Calculated properties

Q: What does r²SCAN+rVV10 give for a supported Nb5 cluster on low-cristobalite SiO2(101) covered with OSiMe3 at 2.4 groups/nm² and OH at 2.4 groups/nm² (most stable of the structures adsorbed flat) (remark: may include a change of the surface itself; an atom lies within the surface; the program warned about an electronic state; the flat form isn't level)?
A: The shortest Nb-Nb distance within the cluster is 2.32 Å, the shortest distance to a surface H atom is 2.12 Å, the net Bader charge on the cluster is 1.82 e, the net Hirshfeld spin moment on the cluster is 0.9 μB and the adhesion energy against the free cluster frozen in this shape (positive if bound) is 2.83 eV.

Task: estimate the r²SCAN+rVV10 result for Nb_5 on ML 1T-HfS2 (most stable of the structures adsorbed flat).
Answer: shortest Nb-Nb distance within the cluster 2.67 Å, shortest distance to a surface S atom 2.33 Å, net Bader charge on the cluster 3.47 e, net Hirshfeld spin moment on the cluster 0.6 μB and adhesion energy against the free cluster frozen in this shape (positive if bound) 12.27 eV